Task: estimate the HSE06 on r²SCAN geometries result for an H atom (neighbours Zn at 1.74 Å (which has 4 O), In at 1.98 Å (5 O), Zn at 2.10 Å (4 O); nearest O at 2.43 and 2.51 Å) at interstitial H (charge -1; as H on metal; nearest metals Zn at 1.7 Å, In at 2.0 Å, Zn at 2.1 Å, Ga at 2.7 Å and Ga at 3.4 Å) in a-InGaZnO4 (cooling rate 270 K/ps) (remark: such values missed their lab check, which had only other elements; a learned potential made the glass; usually not the lowest form at this charge; the sign means little, as η is near 1).
Answer: quadrupole coupling C_Q of ²H -0.036 MHz and field-gradient asymmetry η 0.98

Task: estimate the PBEsol on rescaled r²SCAN geometries result for a free-standing (100) slab, 0.47 nm thick, of molybdenum (Mo) (Im-3m, cubic) (3 atomic layers).
Answer: density of states at the Fermi level 1.55 states/(eV atom)

Q: What does r²SCAN ΔSCF on r²SCAN+rVV10 geometries give for a C atom (bonded to 3 H and C) of intact adsorbed BuOH on amorphous HfO2 bearing 6.7 OH groups per square nanometer (coverage 0.84 per nm²) (remark: its lab check passed, but had no case like this; one small patch, and a learned potential made the glass)?
A: The core-level C 1s binding energy (from the vacuum level of the adsorbate-free surface, calibrated to one measured line) is 289.55 eV.

Task: estimate the B2GP-PLYP-D3(BJ)//ωB97X-D3(BJ) result for the gas-phase ion-pair formation e⁻ + SnMe2Cl2 → SnMeCl2⁻ + CH3⁺ + e⁻ (remark: not checked against measurements).
Answer: thermochemical threshold energy at 0 K 9.49 eV

Task: estimate the HSE06 on r²SCAN geometries result for an O atom (bonded to 2 In and 1 Ga; 3.43 Å from the defect) at an O vacancy (charge +2; the missing O was bonded to 1 In, 1 Ga and 2 Zn; nearest metals Zn at 1.7 Å, In at 2.3 Å, Ga at 2.5 Å, Zn at 3.1 Å and Zn at 3.3 Å) in amorphous InGaZnO_x (In/Ga/Zn molar ratio 1/1/2) (remark: such values missed their lab check; a learned potential made the glass; includes a lasting rearrangement of the glass).
Answer: quadrupole coupling C_Q of ¹⁷O 5.84 MHz

Task: estimate the r²SCAN+rVV10//rev-vdW-DF2 result for the reaction Ru(EtCp)(dmpd)* + O* → Ru(CH3C(CH)CHC(CH2)CH3)(EtCp)* + OH* on Ru(0001) precovered with 5.0 O per nm² (1.59 nm² cell, dmpd: 2,4-dimethylpentadienyl) (remark: the same calculation in rev-vdW-DF2 missed its lab check on clean surfaces' barriers; the clean surface's cell may differ in width).
Answer: energy of the transition state less that on the clean surface, both relative to the gas 0.75 eV

Task: estimate the transition-state theory on optB88-vdW//r²SCAN+rVV10 result for tetrakis(dimethylamido)molybdenum adsorbed on bare Cu(111) surface (0.88 nm² cell, gas at 10 Pa) (remark: not checked against measurements; crowded by its periodic images).
Answer: log10 of the equilibrium fractional coverage by the intact molecule, ignoring reactions (250 °C) -4.8

Task: estimate the PBEsol on HSE06 geometries result for a substitutional silver dopant in diamond cubic elemental silicon (charge -2, spin 1/2, about C1 symmetry, nucleus: Si with 3 Si at 2.31 to 2.36 Å and 1 Ag at 2.40 Å, 3.79 Å from the atom with the most spin) (remark: the isotropic part lacks core polarization).
Answer: isotropic ²⁹Si hyperfine coupling a -60.5 MHz and axial ²⁹Si hyperfine coupling b (A∥ = a + 2b) -12.8 MHz

Q: What does transition-state theory on ωB97M-V//r²SCAN+rVV10 with a CCSD(T) cluster correction give for the reaction O-SiMe3* + SiCl4 → O-SiCl3* + SiMe3Cl (inhibitor's displacement; following O-H* + SiMe3(NMe2) → O-SiMe3* + HNMe2; the grafted Si is bonded to one O of the surface) on SiO2(101) surface (α-cristobalite) bearing 4.9 OH/nm² as single silanols (1.63 nm² cell) (remark: not checked against measurements)?
A: The log10 of the rate of crossing the barrier in s⁻¹ (from the gas at 1 Torr, per free site, 100 °C) is -35.0, the log10 of the rate of crossing the barrier in s⁻¹ (from the gas at 1 Torr, per free site, 200 °C) is -27.8, the log10 of the rate of crossing the barrier in s⁻¹ (from the gas at 1 Torr, per free site, 300 °C) is -23.0, the log10 of the rate of crossing the barrier in s⁻¹ (from the gas at 1 Torr, per free site, 400 °C) is -19.6, the log10 of the rate constant of crossing the barrier in s⁻¹ (from the adsorbed state, 100 °C) is -29.8 and the log10 of the rate constant of crossing the barrier in s⁻¹ (from the adsorbed state, 200 °C) is -21.3.

Q: What does r²SCAN-D4/SMD//B3LYP-D4 give for Si-O cleavage by aqueous HF/HCl in a SiF3-OSiH3 cluster representing SiO2 (3 further explicit waters, etchant at 1 mol/L, its parts already together, associative path) (remark: this method missed its lab check; the change with temperature is unreliable)?
A: The log10 of the Eyring rate per bond in s⁻¹ (80 °C, 1 mol/L of preassociated etchant) is 5.3.

Task: estimate the DD-RSH-CAM result for Ge on Te's site in 2H-MoTe2 (P63/mmc) (remark: a charge may not be stable; a lower state may be missing; a further charge may be stable).
Answer: lowest stable charge -1 e

Task: estimate the optB88-vdW//rev-vdW-DF2 result for the reaction NH* + O* → OH* + N* on Si-terminated TaSi2(10-12) (remark: not checked against measurements; the surface itself rearranges).
Answer: reaction energy (each species adsorbed separately) 1.04 eV

Q: What does HSE06 give for C on N's site next to a vacancy of N in Si2N2O (Cmc21) (charge -1, spin 1/2, about C1 symmetry, nucleus: N with 3 Si at 1.70 to 1.75 Å, 1.75 Å from the atom with the most spin)?
A: The net p spin on the atom (in its PAW sphere) is 0.026 electrons.

Task: estimate the transition-state theory on optB88-vdW//r²SCAN+rVV10 result for MoCl5 adsorbed on a full inhibitor layer of 3-hexyne (bound by hexyne → C6H9* + ½ H2; 3.0 per nm²), less one molecule per cell, on bare Pt(111) surface (1.67 nm² cell, gas at 10 Pa) (remark: not checked against measurements; with estimated vibrations).
Answer: log10 of the equilibrium fractional coverage by the intact molecule, ignoring reactions (400 °C) -1.5

Task: estimate the RPBE//r²SCAN+rVV10 result for the reaction OH(surface) + HCl(g) → Cl(surface) + H2O(g) on restructured hydroxylated hexagonal La2O3(0001) carrying OH, following ligand exchange of 0.8 OH nm⁻² for Cl (1.20 nm² cell) (remark: not checked against measurements).
Answer: mean reaction energy (from zero up to this coverage) -1.04 eV

Task: estimate the r²SCAN+rVV10//rev-vdW-DF2 result for the bond scission of adsorbed CCHCH2CHCCH2CH2CHO that gives CCHCH2CHCCH2CH2CO* and H* on iridium (111) (remark: the same calculation in rev-vdW-DF2 missed its lab check).
Answer: activation barrier from the adsorbed reactant 0.12 eV

Q: What does scalar-relativistic LDA give for the helium–magnesium neutral-atom pair in isolation (lowest electronic state found, relative to the separate atoms) (remark: not checked against measurements)?
A: The interaction energy (3.25 Å apart) is 0.006 eV.

Task: estimate the HSE06 ΔSCF on r²SCAN geometries result for Al on In's site next to Si on In's site in bixbyite In2O3 (Ia-3) (charge +1, on the In site with 6 O at 2.18 Å and the In site with 6 O at 2.13 to 2.23 Å, atom: Si with 4 O at 1.66 to 1.69 Å, part of the defect) (remark: such values missed their lab check; the frozen core may make Si's shifts 10 to 20% too large).
Answer: core-level Si 2p binding-energy shift (relative to Si on In's site at charge +1) -0.59 eV

Q: What does optB88-vdW//rev-vdW-DF2 give for the bond scission of adsorbed CHNH2 that gives CNH2* and H* on cobalt (0001) (remark: not checked against measurements)?
A: The reaction energy (each species adsorbed separately) is -0.61 eV.

Task: estimate the LDA result for perovskite BaTiO3 with 5 Sn for Ti in 8 formula units (one quasi-random cell, stress-free, space group Amm2, pseudocubic axes a ≤ b ≤ c) (remark: the same calculation in PBEsol on the r2SCAN+rVV10 structure missed its lab check).
Answer: optical permittivity along a 5.09, optical permittivity along b 5.01 and optical permittivity along c 5.01

Q: What does r²SCAN give for an O atom (bonded to 1 In, 1 Ga and 1 Zn; 3.30 Å from the defect) at an O vacancy (charge +2; the missing O was bonded to 1 In, 1 Ga and 2 Zn; nearest metals Zn at 1.9 Å, In at 2.4 Å, Zn at 2.8 Å, Ga at 2.8 Å and Ga at 3.6 Å) in amorphous InGaZnO_x (In/Ga/Zn molar ratio 2/1/1) (remark: not checked against measurements; a learned potential made the glass; includes a lasting rearrangement of the glass; without the cell's charged background, about 0.2 eV higher per unit of positive charge; with the core hole its sign may differ)?
A: The initial-state O 1s binding-energy shift (relative to its element's mean in the defect-free film) is 0.22 eV and the initial-state O 1s binding-energy shift (relative to the same atom without the defect) is 0.02 eV.

Q: What does RPBE give for migration of the W_Ta–Va_Ta pair in body-centered cubic tantalum metal (path: the lowest for long-range travel) (remark: the same calculation in PBEsol missed its lab check)?
A: The migration volume (positive if pressure raises the barrier) is 1.0 Å³, the slope of the migration barrier with tensile biaxial strain in the (110) plane (minimum over orientations) is -19 meV/%, the slope of the migration barrier with tensile biaxial strain in the (110) plane (maximum over orientations) is -4 meV/% and the slope of the migration barrier with tensile strain under uniaxial stress along [100] is -3 meV/%.

Q: What does r²SCAN give for the 12 O atoms (those within 4 Å of the defect) at an O vacancy holding one H (charge +1; as H on metal; the missing O was bonded to 3 In and 1 Ga; nearest metals Ga at 1.8 Å, In at 2.3 Å, In at 2.4 Å, In at 2.8 Å and In at 3.7 Å) in amorphous In-Ga-O with In:Ga = 3:1 (remark: not checked against measurements; a learned potential made the glass; without the cell's charged background, about 0.2 eV higher per unit of positive charge)?
A: The mean initial-state O 1s binding-energy shift (relative to the same atoms without the defect) is 0.07 eV.

Q: What does r²SCAN-D4/SMD//B3LYP-D4 with no outer waters and a literature proton hydration energy give for the aqueous equilibrium [Cd(NH2OH)(H2O)5]²⁺ ⇌ [Cd(NH2OH)(OH)(H2O)4]⁺ + H⁺ (ligand, in any protonation state: hydroxylamine) (remark: the same calculation in ωB97M-V/SMD missed its lab check; the method's mean absolute error on like measurements is 4.0 log units)?
A: The pKa at 25 °C is 6.6.

Task: estimate the RPBE//r²SCAN+rVV10 result for the reaction N-H* + Hf(OMe)4 → N-Hf(OMe)3* + MeOH (first ligand exchange) on β-Si3N4(0001) with 6.0 NH2 and 6.0 NH per nm² (1.50 nm² cell) (remark: r2SCAN+rVV10 missed its lab check on barriers).
Answer: activation barrier (from the adsorbed state) 1.05 eV, transition-state energy (relative to the separated reactants) 1.17 eV, reverse barrier (from the adsorbed products) 0.49 eV and overall barrier (largest rise from any state to a later one, desorption included) 1.17 eV